{"formula": "clean ruthenium (0001) surface", "case": "reaction iPrOH → C3H7O* + H* (by C-H scission; iPrOH = isopropanol), at a gas pressure of 10 Pa, in a 1.01 nm² simulation cell", "xc": "transition-state theory on r2SCAN+rVV10", "remark": "this method missed its lab check on sticking probabilities; assumes that the H is carried off", "log10 of the net rate per site in s⁻¹ at 150 °C, ignoring competing reactions": 4.5, "log10 of the net rate per site in s⁻¹ at 250 °C, ignoring competing reactions": 4.4, "log10 of the net rate per site in s⁻¹ at 350 °C, ignoring competing reactions": 4.1, "log10 of the net rate per site in s⁻¹ at 450 °C, ignoring competing reactions": 3.7}
{"formula": "amorphous HfO2 with 6.7 OH per 100 Å² of surface", "case": "reaction O-H* + Hf(MeCp)2Me2 → O-Hf(MeCp)2Me* + CH4 (Hf(MeCp)2Me2 = dimethylbis(methylcyclopentadienyl)hafnium) at a full inhibitor layer of butanethiol (bound by BuSH + OH* → C4H9S* + H2O; 3.3 per nm²), less one molecule per cell,, at a gas pressure of 10 Pa, in a 1.19 nm² simulation cell", "xc": "transition-state theory on rev-vdW-DF2//r2SCAN+rVV10", "remark": "not checked against measurements; one patch of a glass that a learned potential made; with estimated vibrations", "log10 of the net rate per site in s⁻¹ at 150 °C, ignoring competing reactions": 0.8, "log10 of the net rate per site in s⁻¹ at 250 °C, ignoring competing reactions": 0.1, "log10 of the net rate per site in s⁻¹ at 350 °C, ignoring competing reactions": -0.4}
{"formula": "amorphous SiO2 with 4.1 OH per nm²", "case": "reaction O-H* + Hf(MeCp)2Me2 → O-Hf(MeCp)2Me* + CH4 (Hf(MeCp)2Me2 = dimethylbis(methylcyclopentadienyl)hafnium) at a full inhibitor layer of (dimethylamino)trimethylsilane (bound by SiMe3(NMe2) + H* → SiC3H9* + C2H7N; 2.8 per nm²), 1.45 nm² cell, gas at 10 Pa", "xc": "transition-state theory on optB88-vdW//r2SCAN+rVV10", "remark": "not checked against measurements; a spectator ligand has slipped on or left its metal; from a constrained structure, not a true saddle; one patch of a glass that a learned potential made; the slab has a lower form; with estimated vibrations", "log10 of the net rate per site in s⁻¹ at 150 °C, ignoring competing reactions": -20.4, "log10 of the net rate per site in s⁻¹ at 250 °C, ignoring competing reactions": -17.0, "log10 of the net rate per site in s⁻¹ at 350 °C, ignoring competing reactions": -14.6}
{"formula": "amorphous Si3N4 with 4.3 NH2 and 4.3 NH per 100 Å² of surface", "case": "reaction PH3 → PH2* + H* (with the H going to the surface's N, opening one of the surface's Si-N bonds), at a gas pressure of 10 Pa, in a 1.16 nm² simulation cell", "xc": "transition-state theory on HSE06-D3(BJ)//r2SCAN+rVV10", "remark": "r2SCAN+rVV10 missed its lab check on sticking probabilities; an unconfirmed saddle; its edge-sharing tetrahedra may be unusually reactive; one patch of a glass that a learned potential made; the product can fall back, so it assumes a further step that takes 1 s; the saddle may be that of another motion; the slab has a lower form; with estimated vibrations", "log10 of the net rate per site in s⁻¹ at 150 °C, ignoring competing reactions": -11.8, "log10 of the net rate per site in s⁻¹ at 250 °C, ignoring competing reactions": -11.7, "log10 of the net rate per site in s⁻¹ at 350 °C, ignoring competing reactions": -11.6, "log10 of the net rate per site in s⁻¹ at 450 °C, ignoring competing reactions": -11.6}
{"formula": "bare W(110)", "case": "reaction [C5H14NSi]* + Si2Cl6 → Cl* + [C5H14NSi]Si(SiCl3)Cl2* at a full inhibitor layer of (dimethylamino)trimethylsilane (bound by SiMe3(NMe2) → SiC5H14N* + ½ H2; 2.0 per nm²), 1.48 nm² cell, gas at 10 Pa", "xc": "transition-state theory on r2SCAN+rVV10", "remark": "not checked against measurements; an unconfirmed saddle; the product can fall back, so it assumes a further step that takes 1 s; with estimated vibrations", "log10 of the net rate per site in s⁻¹ at 250 °C, ignoring competing reactions": -13.2, "log10 of the net rate per site in s⁻¹ at 400 °C, ignoring competing reactions": -13.5, "log10 of the net rate per site in s⁻¹ at 550 °C, ignoring competing reactions": -13.6}
{"formula": "amorphous Al2O3 with 7.2 OH per 100 Å² of surface", "case": "reaction O-H* + MoCl5 → O-MoCl4* + HCl at a full inhibitor layer of aniline (bound by aniline + OH* → C6H6N* + H2O; 4.5 per nm²), at a gas pressure of 10 Pa, in a 1.11 nm² simulation cell", "xc": "transition-state theory on HSE06-D3(BJ)//r2SCAN+rVV10", "remark": "not checked against measurements; from a constrained structure, not a true saddle; its electronic state is in doubt; one patch of a glass that a learned potential made; the final products' energy is unknown; the slab has a lower form; with estimated vibrations", "log10 of the net rate per site in s⁻¹ at 250 °C, ignoring competing reactions": -33.5, "log10 of the net rate per site in s⁻¹ at 400 °C, ignoring competing reactions": -26.6, "log10 of the net rate per site in s⁻¹ at 550 °C, ignoring competing reactions": -22.1}